crystal, symmetry, case, method, remark, result
one additional N atom incorporated in an amorphous Ta₇₅Si₂₅ matrix, -, "zero-point energy omitted, average of the model structures", RPBE on rescaled r2SCAN geometries, "not checked against measurements; the glass itself settled at a site, which makes this unsure; a most stable site has a host atom moved to another place, and a lower one may have been missed; a learned potential made the glass", solution energy per atom at the most stable site relative to N₂ gas -2.39 eV
gallium nitride, -, "vacancy–S defect pair (V(N)–S(N)), lowest-energy structure taken separately for each charge", DFT-HSE06, the pair may not be bound; not checked against measurements, "thermodynamic transition level ε(+2/+1) relative to the valence band maximum at a hydrostatic volumetric strain of -1.5% 2.387 eV; thermodynamic transition level ε(+2/+1) relative to the valence band maximum at a hydrostatic volumetric strain of +1.5% 2.440 eV; CTL (+2/+1) referenced to the valence band edge, -2% in-plane biaxial strain on (001) 2.287 eV; CTL (+2/+1) referenced to the valence band edge, +2% in-plane biaxial strain on (001) 2.369 eV; Fermi level above E_V at which the stable charge state changes between +2 and +1, for the lowest-energy defect orientation at -1% strain under uniaxial stress along [100] 2.327 eV; Fermi level above E_V at which the stable charge state changes between +2 and +1, for the lowest-energy defect orientation at +1% strain under uniaxial stress along [100] 2.374 eV"
aluminum nitride, -, "Zn–Ge defect pair (Zn(Al)–Ge(Al)), charge +1, spin 1/2, about C1 symmetry, nucleus: Al with 4 N at 1.86 to 1.90 Å, 1.9 Å from the atom with the most spin", DFT-HSE06, -, ²⁷Al C_Q -3.99 MHz; EFG asymmetry parameter η 0.63; net spin within the atom's Voronoi cell -0.001 electrons; integrated s spin density inside the atomic PAW sphere -0.003 electrons; spin-up minus spin-down p occupation in the atom's PAW sphere -0.004 electrons; d-orbital spin population in the atom's PAW sphere 0.004 electrons
monoclinic gallium oxide, -, "Rh substituting for Ga (Rh(Ga)), charge +2, spin 1, on the Ga site with 6 O at a mean 2.00 Å, about Cs symmetry, nucleus: O with 1 Rh at 1.91 Å and 2 Ga at 1.91 to 2.05 Å, 1.91 Å from the atom with the most spin, mean of 2 alike", r2SCAN on HSE06 geometries, in a test radical the isotropic part was over 25% off the all-electron value, ¹⁷O Fermi contact term -16.5 MHz; ¹⁷O dipolar hyperfine coupling T (A∥ = a_iso + 2T) -18.3 MHz
the aqueous cleavage of the Si-Ge bond of SiH3-GeH3 (a cluster model of SiGe) by NH2O⁻, -, "3 further explicit waters, etchant at 1 mol/L, associative path", ωB97M-V/SMD//B3LYP-D4, this method missed its lab check, "complexation free energy at 25 °C (reactant complex minus separated reactants) 28.3 kJ mol⁻¹; Gibbs free energy of the first transition state (Si-O bond formation) relative to the separated reactants at 25 °C 32.3 kJ mol⁻¹; relative Gibbs energy of intermediate 1 (adduct, 25 °C, separated reactants = 0) 1.8 kJ mol⁻¹; relative Gibbs energy ΔG of INT2 (bond cleaved, incoming group bound to the central atom, 25 °C, separated reactants as zero) 2.6 kJ mol⁻¹; G(TS3, H transfer) − G(isolated reactants) at 25 °C 44.4 kJ mol⁻¹; product-complex free energy at 25 °C, referenced to the free reactants -67.0 kJ mol⁻¹"
"free-standing HfO₂ slab (parent phase: polar orthorhombic Pca21, orientation: (100), cation layers: 6)", -, "Ba-doped in the outermost cation plane, 1 Hf replaced and 1 O removed per 1×2 cell of 51 Å², no adsorbates, polar axis c", PBEsol on r2SCAN+rVV10 geometries, not checked against measurements; the doped film is only metastable, "dopant solution energy per Ba atom, rock-salt BaO consumed and monoclinic HfO₂ released -1.309 eV per Ba; change in vacuum-level discontinuity on dopant incorporation (surface near the dopants minus remote surface) -1.87 eV"
gas-phase reaction Fe(CO)4(NCMe) → Fe(CO)3(NCMe) + CO, -, NCMe: acetonitrile, a collision-limit estimate on ωB97M(2)//PBE0-D3(BJ), not checked against measurements; far from the other functionals; a ground state's spin is unsure, upper limit of log10 k∞ (k∞ in s⁻¹) at 300 °C 0.6
reactant complex of the gas-phase protolysis MoH2Cp2 + H2O2 → MoH(OOH)Cp2 + H2, -, singlet state, ωB97X-D3(BJ), -, interatomic distance for the H-H bond made in the reaction 1.79 Å; Mayer bond index for the H-H bond formed by the reaction 0.05
hexagonal La2O3, P-3m1, "Cr on La's site, net spin 2 μB at charge +1 and 3 μB at charge 0", DD-r2SCAN + one-dimensional multiphonon theory with HSE06 coupling, "the host also self-traps holes; from an extrapolated curve; such values missed their lab check badly, and real capture can be far faster", direct MPE hole capture cross section at 300 K (initial charge 0) 5.2e-20 cm²
cubic nickel monoaluminide, Pm-3m, "C atom adsorption on the (110) surface, unreconstructed vicinal (5 4 -1) surface, steps along [1-11], terrace width 10.5 Å, one C atom per 9.9 Å of step length", RPBE on rescaled PBEsol geometries, the same calculation in r2SCAN+rVV10 missed its lab check, energetic preference for the best step site over the best terrace site (positive for accumulation at steps) -0.09 eV; change in step formation energy per unit length when C moves from a terrace site to a step site 9 meV/Å; dilute-limit Boltzmann estimate of log10(best step site occupancy/best terrace site occupancy) at 25 °C -1.6; dilute-limit Boltzmann estimate of log10(best step site occupancy/best terrace site occupancy) at 200 °C -1.0; dilute-limit Boltzmann estimate of log10(best step site occupancy/best terrace site occupancy) at 400 °C -0.7
surface step Si₃H₈(ads) → SiH₃SiH₂(ads) + SiH₃(ads) on Co/Si-terminated CoSi(100) with a preadsorbed CH₂CHCH₂ coverage of 3.4 nm⁻², -, supercell area of 1.17 nm², harmonic transition-state theory on optB88-vdW//rev-vdW-DF2, "the same calculation in rev-vdW-DF2 missed its lab check on clean surfaces' barriers; the barrier may be far too high, as the path may not begin at the reactant's lowest pose; the layer rearranges into a higher form than its reference, and a lower one may exist; a lower path, on which other bonds change too, may exist", decadic logarithm of the reactive sticking coefficient at 300 °C in the absence of blocking by the layer -16.1
pristine Si₀.₅Ge₀.₅(100) with buckled dimers in a p(2×2) arrangement, -, "surface Ge atom (bonded to 3 Si, and to Si of the adsorbate; 0.5 Å below the adsorbate-free surface's top heavy atom) beside reacted SiF4 (split into F3Si (on Ge) and F (on Si)), areal coverage of 0.82 per square nanometer", r2SCAN on r2SCAN+rVV10 geometries, one random arrangement of the alloy; other products may be lower, ground-state Bader charge of Ge -0.37 e; Bader charge of Ge with the core hole (hole charge included) -1.17 e